At the GGA-PBEsol level, perovskite BaTiO3 with 6 La for Ba and 6 Al for Ti in 8 formula units (one quasi-random cell, stress-free, space group Ama2, pseudocubic axes a ≤ b ≤ c) (remark: the same calculation in PBEsol on the r2SCAN+rVV10 structure missed its lab check) shows an optical permittivity along a of 5.15, an optical permittivity along b of 5.12 and an optical permittivity along c of 5.12.